Computed values

Calculations on the recoil ejection of H2O from the surface of α-quartz SiO2(0001) with 9.7 geminal silanols per nm², then modified (added HF: 1.4 per nm²) (kick along the outward normal to the group H2O as a whole, which has no covalent bonds to the surface and whose H is outermost, 1.44 nm² cell at 0 K, one trajectory after a recoil of 0.7655 eV) with r2SCAN molecular dynamics (remark: may be off, as the trajectory didn't conserve energy well) yield a greatest force pulling the H2O back of 0.37 eV/Å, a rise of the H2O at the greatest force of 0.65 Å, an angle of its flight from the normal (as the H2O comes clear) of 11 degrees, a kinetic energy of its lateral motion (as the H2O comes clear) of 0.01 eV, a kinetic energy of its rotation and vibration (as the H2O comes clear) of 0.01 eV and a kinetic energy of the slab (as the H2O comes clear) of 0.03 eV.